1. wurtzite gallium(III) nitride, nearest-neighbor Cd$_\text{Ga}$–V$_\text{N}$ pair, charge +1, spin 1/2, about Cs symmetry, nucleus: Ga with 4 N at 1.93 to 1.99 Å, 5.16 Å from the atom with the most spin: DFT-HSE06 (remark: this charge is never the stable one) quadrupole coupling eQVzz/h of ⁶⁹Ga 14.2 MHz, field-gradient asymmetry η 0.56, net spin on the atom (in its Voronoi cell) 0.004 electrons, net s spin on the atom (in its PAW sphere) 0.001 electrons, net p spin on the atom (in its PAW sphere) 0.002 electrons, net d spin on the atom (in its PAW sphere) 0.001 electrons
2. parallel-plate capacitor of wurtzite-type Al$_{0.67}$Sc$_{0.33}$N(0001) with both Mo(110) plates grounded, 8 cation planes thick, ordered alloy with zigzag chains of the rarer cation, bcc Mo strained to fit the film, abrupt single-domain model, with Al in place of the metal of the electrode's first plane at its top interface, polarized toward the top interface, planes counted from the interface that the polarization points away from: r2SCAN+rVV10 (remark: not checked against measurements; an electrode reconstructed) mean cation Bader charge in cation plane 7 2.22 e, mean cation Bader charge in cation plane 8 2.05 e
3. a shorted capacitor of wurtzite Zn0.67Mg0.33O (0001) between Au(111) electrodes, 8 cation planes thick, ordered alloy with zigzag chains of the rarer cation, fcc Au strained to fit the film, abrupt single-domain model: PBEsol with a finer k-mesh on r2SCAN+rVV10 geometries (remark: the same calculation in HSE06 missed its lab check; an electrode reconstructed; a band edge may be pinned at the Fermi level) electron barrier (interface that the polarization points away from) 0.76 eV, electron barrier (interface that the polarization points toward) 0.28 eV, hole barrier (interface that the polarization points away from) 0.88 eV, hole barrier (interface that the polarization points toward) 1.36 eV
4. gas-phase dissociative electron attachment e⁻ + GeCpMe3 → GeCpMe2⁻ + CH3: PBE0-D3(BJ)//ωB97X-D3(BJ) (remark: not checked against measurements) thermochemical threshold energy at 0 K 1.65 eV
5. interstitial O near the interfaces of the HfO$_{2}$/SiO$_{2}$/Si(001) structure, 1.9 Å into the amorphous HfO2 from interface 2, the first interface of SiO2 with HfO2, bonded to 2 Hf + 1 O at charge 0, bonded to 3 Hf at charge -2, Fermi level at the VBM of Si, against O2 molecules: DFT-HSE06 (remark: one site in one model; not checked against measurements) formation energy (charge 0) 0.45 eV, formation energy (charge -2) -2.30 eV
6. amorphous ternary oxide containing indium and zinc in a mole ratio of 5 to 1, In atom (bonded to 5 O at 2.09 to 2.22 Å), defect-free, quenched sample 3: HSE06 on r2SCAN geometries (remark: such values missed their lab check, which had only other elements; a learned potential made the glass) quadrupole coupling C_Q of ¹¹⁵In 264 MHz
7. Si dangling bond (backed by two O and one Si) with added Br near the interface of SiO2 on Si(110), 1.4 Å into the amorphous SiO2 from interface 1: HISS (remark: one site in one model; the site was built around H, so may be tight; a lower structure may be missing; not checked against measurements) passivation reaction energy (negative if exothermic) exchanging atoms with Br2 molecules (Fermi level at mid-gap of Si) -2.10 eV, passivation reaction energy (negative if exothermic) from HBr, releasing 1/2 H2 (Fermi level at mid-gap of Si) -1.53 eV
8. amorphous oxide with a metal composition of In:Ga:Zn = 5:1:6, In atom (bonded to 5 O; 2.23 Å from the defect) at an O vacancy holding two H (charge +2; as one H on metal and a hydroxyl; the missing O was bonded to 1 In and 2 Zn; nearest metals Zn at 1.9 Å, Zn at 2.0 Å, In at 2.2 Å, Zn at 2.7 Å and Zn at 3.1 Å): DFT-r2SCAN (remark: such values missed their lab check, which had only other elements; a learned potential made the glass) quadrupole coupling C_Q of ¹¹⁵In -316 MHz, field-gradient asymmetry η 0.60
9. Al-doped Σ5 (210)[001] symmetric tilt grain boundary in bcc W, 1.11 solute atoms per nm²: DFT-r2SCAN (remark: this method missed its lab check) segregation energy from its most stable site in bulk W (negative if bound) (most stable site) -0.91 eV
10. scandium trialuminide in Pm-3m, no. 221, suspended 2.53 nm diameter [100]-oriented nanowire, 120 atoms per repeat, as Al90Sc30: DFT-r2SCAN (remark: this method missed its lab check on elements' work functions) work function 3.88 eV
11. zinc-blende indium(III) phosphide, nearest-neighbor Be$_\text{In}$–O$_\text{P}$ pair, charge 0, atom: O with 3 In at 2.18 Å, part of the defect: PBEsol ΔSCF on r2SCAN geometries (remark: such values missed their lab check; one k-point can split like atoms by about 0.3 eV) core-level O 1s binding-energy shift (relative to O on P's site at charge +1) -0.74 eV
12. amorphous ternary oxide containing gallium and zinc in a mole ratio of 5 to 1, O atom (bonded to 3 Ga; 2.51 Å from the defect) at an O vacancy with one H 2.8 Å away (charge -1; as H on metal; the missing O was bonded to 3 Ga; the metals nearest to the vacant site are Ga at 1.5 Å, Ga at 1.6 Å, Ga at 2.3 Å, Ga at 2.9 Å and Ga at 3.1 Å): DFT-r2SCAN (remark: such values missed their lab check; a learned potential made the glass; metals trap two of the electrons; the sign means little, as η is near 1) quadrupole coupling C_Q of ¹⁷O 5.12 MHz, field-gradient asymmetry η 0.96
13. reaction Ru(PhEt)(chd)* → Ru(chd)* + PhEt* on Ru(10-15) precovered with 5.9 NH per nm², 1.69 nm² cell, PhEt: ethylbenzene, chd: 1,3-cyclohexadiene: optB88-vdW//rev-vdW-DF2 (remark: the same calculation in rev-vdW-DF2 missed its lab check on clean surfaces' barriers; the layer rearranges into a higher form than its reference, and a lower one may exist; the search may have missed a lower arrangement of the layer; the clean surface's value is doubtful) energy of the transition state less that on the clean surface, both relative to the gas 2.81 eV
14. gaseous RuH(CO)3, name: tricarbonylhydridoruthenium: binary-encounter-Bethe (BEB) theory on G0W0 levels//ωB97X-D3(BJ) (remark: not checked against measurements) electron-impact ionization rate coefficient (Maxwellian electrons, kT = 2 eV) 5.2e-16 m³/s, electron-impact ionization rate coefficient (Maxwellian electrons, kT = 3 eV) 3.6e-15 m³/s, electron-impact ionization rate coefficient (Maxwellian electrons, kT = 5 eV) 2.1e-14 m³/s, electron-impact ionization rate coefficient (Maxwellian electrons, kT = 10 eV) 1e-13 m³/s
15. 8-formula-unit perovskite BaTiO$_{3}$ supercell with 1 K for Ba and 1 Ta for Ti, one quasi-random cell, stress-free: DFT (LDA) (remark: not checked against measurements) energy relative to 0.875 perovskite BaTiO3 + 0.125 perovskite KTaO3 29.0 meV per formula unit
16. magnesium aluminum oxide spinel, Fe$_\text{i}$: DFT-r2SCAN distance from the Fe atom to its nearest neighbour, O (charge +3) 1.91 Å, distance from the Fe atom to its nearest neighbour, O (charge +2) 1.87 Å, distance from the Fe atom to its nearest neighbour, O (charge +1) 1.94 Å, distance from the Fe atom to its nearest neighbour, O (charge 0) 1.80 Å, distance from the Fe atom to its nearest neighbour, O (charge -1) 1.93 Å
17. SiH$_{3}$SiH$_{2}$ adsorbed on Si-terminated IrSi(011) (axes b < a < c) carrying 8.9 preadsorbed Cl per nm², 1.57 nm² cell: optB88-vdW//rev-vdW-DF2 (remark: the same calculation in rev-vdW-DF2 missed its lab check on clean surfaces) formation energy (against SiH4(g) and H2(g)) -1.00 eV
18. Si-Si cleavage by HF$_{2}$⁻(aq) in silicon modeled as the SiF$_{3}$-SiF$_{3}$ cluster, 3 further explicit waters, etchant at 1 mol/L, associative path: r2SCAN-D4/SMD//B3LYP-D4 (remark: this method missed its lab check) Gibbs energy of the product complex relative to the separated reactants (25 °C) -193.9 kJ/mol
19. bare TiN(111), ending in Ti, recoil ejection of Ti from the surface, kick along the outward normal to the Ti atom, which has 3 Ti-N bonds to the surface and is outermost, 0.93 nm² cell at 0 K, one trajectory after a recoil of 7.34 eV: r2SCAN molecular dynamics rise of the Ti (at 93.53 fs) 3.56 Å, rise of the Ti (at 113.18 fs) 4.02 Å, rise of the Ti (at 138.44 fs) 4.54 Å
20. thermal ALD of Mo on Mo(111) from MoH2Cp2, then NH3, doses: 10 Pa for 2 s then 100 Pa for 10 s, with 5 s purges: a mean-field microkinetic model on RPBE//rev-vdW-DF2 (worse than guessing on published processes) (remark: this model missed its lab check; the precursor already loosens a ligand as it lands; the model has no sink for the precursor's carbon, so any that stays limits growth; saturation is unsure, as dense layers rebuild the surface; no growth of Mo, with solid C favoured; that may be false, as this functional puts deposition too far uphill) net Mo growth per cycle (100 °C) 0.0069 atoms/nm², net Mo growth per cycle (200 °C) 0.00 atoms/nm², net Mo growth per cycle (300 °C) 0.00 atoms/nm²
21. amorphous Ga-Zn oxide (Ga:Zn = 2:1), Ga atom (bonded to 4 O at 1.80 to 1.93 Å) (the lower in coupling of 2 such), defect-free, quenched sample 5: HSE06 on r2SCAN geometries (remark: such values missed their lab check; a learned potential made the glass) quadrupole coupling C_Q of ⁷¹Ga -19.7 MHz
22. added fluorine atom in amorphous Ru$_{70}$Ta$_{30}$, mean over cells, at the highest saddle of the easiest endless path: DFT-r2SCAN (remark: a learned potential made the glass) distance from F to the nearest host atom 2.07 Å, coordination number of F 4.3
23. gaseous Ni(N2), name: (dinitrogen)nickel: CCSD(T)//ωB97X-D3(BJ) (remark: not checked against measurements; a large triples correction; this method's vertical and adiabatic electronic energies are in an impossible order, so at least one is poor) adiabatic electron affinity (the anion is in loosely held pieces) 0.27 eV
24. bare Co(0001), ordered monolayer of the thiol C12H10S (R-SH → RS* + ½ H2, R = biphenyl-4-yl), 3.81 molecules per nm², 2 per cell: r2SCAN+rVV10 on rev-vdW-DF2 geometries (remark: not checked against measurements; uncertain by about 0.2 μB) change in the ferromagnetic slab's spin moment on coating 0.0 μB per molecule
25. molybdenum monocarbide in P-6m2, no. 187, Pd in solid solution, rich limits set by the pure elements or spontaneous vacancies, ignoring other compounds: optB86b-vdW on r2SCAN geometries (remark: not checked against measurements) equilibrium activation energy of diffusion as an interstitial, from its most stable site (Mo-rich) 7.82 eV, equilibrium activation energy of diffusion as an interstitial, from its most stable site (C-rich) 8.27 eV
26. amorphous In-Ga-Zn oxide (In:Ga:Zn = 3:2:1), O atom (bonded to 2 Ga and 1 Zn; 3.20 Å from the defect) at interstitial H (charge -1; as a hydroxyl; nearest metals Ga at 2.3 Å, Ga at 2.6 Å, Zn at 2.6 Å, Ga at 2.7 Å and In at 2.9 Å): HSE06 on r2SCAN geometries (remark: such values missed their lab check; a learned potential made the glass; it may ionize in a larger cell; metals trap two of the electrons, and in HSE06 such forms are almost never as stable as charge +1) quadrupole coupling C_Q of ¹⁷O 5.15 MHz
27. zinc-blende silicon carbide, K hopping between interstitial positions, path: the lowest for long-range travel, charge +1: DFT-PBEsol (remark: a change of spin could lower the barrier; not checked against measurements) lowest principal value of the saddle's elastic dipole less the ground state's orientation average (positive if it expands the crystal) -4.7 eV, middle principal value of the saddle's elastic dipole less the ground state's orientation average (positive if it expands the crystal) 2.0 eV, highest principal value of the saddle's elastic dipole less the ground state's orientation average (positive if it expands the crystal) 15.7 eV
28. otherwise clean, 2×1-reconstructed silicon(001), reaction CH3* → CH2* + H* (decomposition of an adsorbed fragment; the group's H moves to a surface Si atom that is bonded to its site, and its C atom bonds to a surface Si atom that is bonded to its site) at neighbouring atoms of two dimers in one row (Si-CH3 and Si-H), 2.36 nm² cell: rev-vdW-DF2//r2SCAN+rVV10 (remark: not checked against measurements) reaction energy (to the product, at the best site found) 0.07 eV
29. dissociation of adsorbed HfH(NH)Cl into adsorbed Hf(NH)Cl and H on the Hf/N-terminated HfN(100) surface: harmonic transition-state theory on optB88-vdW//rev-vdW-DF2 (remark: the same calculation in rev-vdW-DF2 missed its lab check on barriers) log10 of the forward rate constant in s⁻¹ (200 °C) 4.4, log10 of the forward rate constant in s⁻¹ (300 °C) 6.0, log10 of the forward rate constant in s⁻¹ (400 °C) 7.1, log10 of the backward rate constant in s⁻¹ (300 °C, per site at unit coverages) 8.9
30. T-phase (P4mm) PbZr$_{0.5}$Ti$_{0.5}$O$_{3}$ (001) layer between two grounded Ni (001) contacts, 17 cation planes thick, ending in (Zr,Ti)O2, ordered alloy, fcc Ni strained to fit the film, abrupt single-domain model: r2SCAN+rVV10 (remark: the same calculation in HSE06 missed its lab check; carriers spilled into the film in r2SCAN+rVV10, so barriers and fields reflect a pinned band edge, not the interface) electron barrier (interface that the polarization points away from) 1.48 eV, electron barrier (interface that the polarization points toward) -0.21 eV, hole barrier (interface that the polarization points away from) 1.35 eV, hole barrier (interface that the polarization points toward) 3.05 eV
31. Rh(acac)(CO)$_{2}$* → Rh(CO)$_{2}$* + acac* on Rh(211) with 7.9 O per nm² preadsorbed, 1.78 nm² cell, acac: acetylacetonate: RPBE//rev-vdW-DF2 (remark: the surface itself rearranges; DFT didn't follow the whole path; it binds differently on the clean surface) energy of the transition state less that on the clean surface, both relative to the gas 2.94 eV
32. alpha-quartz silicon dioxide, nearest-neighbor C$_\text{O}$–Li$_\text{i}$ pair, net spin 2 μB at charge +1 and 1 μB at charge 0, in a metastable form at charge 0: HISS (remark: the pair isn't bound at some charges; such values missed their lab check) relaxation energy (charge +1, from the geometry of charge 0) 1.36 eV, Huang Rhys factor (charge +1, from the geometry of charge 0) 24, effective phonon energy (charge +1, along the +1/0 configuration coordinate) 49 meV, relaxation energy (charge 0, from the geometry of charge +1) 1.41 eV, Huang Rhys factor (charge 0, from the geometry of charge +1) 23, effective phonon energy (charge 0, along the +1/0 configuration coordinate) 53 meV